{"formula": "ordered BaTe0.5Se0.5", "sg": "R-3m", "case": "light: 405, lifetime: 1, gap: HSE06, bands: semilocal", "xc": "a photovoltaic cell's simulation (drift-diffusion, with HSE06's gap and AMSET on r2SCAN's bands)", "monochromatic cell efficiency η at 405 nm [%]": 48.9, "Voc under 405 nm laser irradiation [V]": 1.72, "Isc per watt of incident laser power at 405 nm [mA/W]": 325, "FF (laser, λ = 405 nm) [%]": 87}
{"formula": "SrCu2S2", "sg": "I41/amd", "xc": "a photovoltaic cell's simulation (drift-diffusion, with HSE06's gap and AMSET on r2SCAN's bands)", "monochromatic cell efficiency η at 405 nm [%]": 39.2, "FF (laser, λ = 405 nm) [%]": 74, "Isc per watt of incident laser power at 405 nm [mA/W]": 213, "Voc under 405 nm laser irradiation [V]": 2.47}